Simulation summary

We ran r²SCAN+rVV10 on the tetragonal RuNi3Al4 (110) surface [P4/mmm] (4.2 Å thick film) and found that its surface energy σ is 2.21 J m-2.
We ran r²SCAN on the tetragonal V4Al3 (100) surface [I4/mmm] (7.8 Å thick film) and found that its surface energy σ is 2.49 J m-2.
We ran r²SCAN on the tetragonal IrPt8 (110) surface [I4/mmm] (5.9 Å thick film) and found that its surface energy σ is 1.98 J m-2.
We ran GGA-PBEsol on the (001) surface of Mg4VO5 [I4/m] (8.5 Å film) (remark: not the ground state) and found that its surface energy σ is 1.06 J m-2.
When the tetragonal GdCu2Si2 (100) surface [I4/mmm] (7.9 Å thick film) is calculated with MACE-MPA-0 (machine-learned potential), the surface energy σ is 1.48 J m-2.
We ran GGA-PBEsol on the (010) surface of NiCu5 [Amm2] (6.3 Å film) and found that its surface energy σ is 2.05 J m-2.
When the monoclinic RuAsSe (100) surface [P21/c] (11.2 Å thick film) is calculated with r²SCAN, the surface energy σ is 1.11 J m-2.
We ran vdW-DF3-opt1 on the rhombohedral Zr2Mo2C3 (11-20) surface [R3m] (7.9 Å thick film) (remark: doubtful: it includes the strain energy of another functional's geometry) and found that its surface energy σ is 2.77 J m-2.
When the (100) surface of AmOCl [P4/nmm] (7.9 Å film) is calculated with HSE (remark: doubtful: it includes the strain energy of another functional's geometry), the surface energy σ is 0.63 J m-2.
We ran r²SCAN on the (100) surface of Hf2B3 [Cmcm] (3.4 Å film) and found that its surface energy σ is 3.34 J m-2.
When the cubic In (001) surface [P4132] (8.1 Å thick film) is calculated with r²SCAN, the surface energy σ is 0.34 J m-2. Experimentally, In (I4/mmm) has a mean surface energy of 0.63 J/m² (generally measured just below melting point).
We ran r²SCAN+rVV10+SOC on the monoclinic Pb3SnSe2Te2 (010) surface [Cm] (8.8 Å thick film) (remark: doubtful: it includes the strain energy of another functional's geometry) and found that its surface energy σ is 0.36 J m-2.
When the (100) surface of MnAg3S4 [I-42m] (5.6 Å film) is calculated with r²SCAN, the surface energy σ is 0.47 J m-2.
When the monoclinic Ga7Al3 (110) surface [C2/m] (15.3 Å thick film) is calculated with PET-OMAD-S (machine-learned potential), the surface energy σ is 0.62 J m-2.
When the (100) surface of Nb3WMo2 [Cmmm] (9.0 Å film) is calculated with GGA-PBEsol (remark: doubtful: the cells may differ in a second way, such as a distortion that only some of them made, so their differences needn't come from the stated change), the surface energy σ is 2.86 J m-2.
When the orthorhombic RbH2OF (010) surface [Pnma] (4.1 Å thick film) is calculated with GGA-PBEsol (remark: doubtful: the cells may differ in a second way, such as a distortion that only some of them made, so their differences needn't come from the stated change), the surface energy σ is 0.23 J m-2.
When the orthorhombic TiCu2 (100) surface [Cmcm] (3.9 Å thick film) is calculated with GGA-PBEsol, the surface energy σ is 2.12 J m-2.
When the tetragonal BaMg3La2 (110) surface [P4/mmm] (11.3 Å thick film) is calculated with GGA-PBEsol, the surface energy σ is 0.71 J m-2.
When the monoclinic CoVO4 (100) surface [C2/m] (11.0 Å thick film) is calculated with BEEF-vdW (remark: doubtful: it includes the strain energy of another functional's geometry), the surface energy σ is 0.87 J m-2.
When the cubic HfZrMoIr (110) surface [F-43m] (4.6 Å thick film) is calculated with GGA-PBEsol, the surface energy σ is 2.30 J m-2.
We ran PET-OMat-S (machine-learned potential) on the orthorhombic Si2CGe (100) surface [Fmm2] (5.2 Å thick film) and found that its surface energy σ is 1.10 J m-2.
When the tetragonal RhPt2 (001) surface [I41/amd] (17.4 Å thick film) is calculated with r²SCAN, the surface energy σ is 2.41 J m-2.
We ran PET-MAD-S 1.6 (machine-learned potential) on the rhombohedral SrMg2Pt (11-20) surface [R3m] (13.8 Å thick film) and found that its surface energy σ is 0.76 J m-2.
When the tetragonal ZrNi2Cu (100) surface [I4/mmm] (7.6 Å thick film) is calculated with MACE-MPA-0 (machine-learned potential), the surface energy σ is 1.70 J m-2.
When the rhombohedral Cd2Zn2Se3Te (11-20) surface [R3m] (4.2 Å thick film) is calculated with GGA-PBEsol, the surface energy σ is 0.27 J m-2.
We ran GGA-PBEsol on the (010) surface of Li2TiO3 [C2/c] (8.6 Å film) and found that its surface energy σ is 2.09 J m-2.
When the monoclinic Ba2ThCu2Se5 (010) surface [C2/m] (6.3 Å thick film) is calculated with GGA-PBEsol, the surface energy σ is 0.81 J m-2.
We ran r²SCAN on the Zr2PbC MAX phase (11-20) surface (8.4 Å thick film) and found that its surface energy σ is 1.83 J m-2.
We ran SG4 on the tetragonal Rb2AgBiCl6 (100) surface [I4/m] (7.3 Å thick film) (remark: doubtful: it includes the strain energy of another functional's geometry) and found that its surface energy σ is 0.14 J m-2.
We ran r²SCAN on the (11-20) surface of In5P4As [R-3m] (7.7 Å film) and found that its surface energy σ is 0.64 J m-2.
When the tetragonal MnAl (101) surface [I41/amd] (9.9 Å thick film) is calculated with PET-OMat-S (machine-learned potential), the surface energy σ is 2.09 J m-2.
We ran GGA-PBEsol on the (100) surface of LuPb2 [I4/mmm] (9.6 Å film) and found that its surface energy σ is 0.87 J m-2.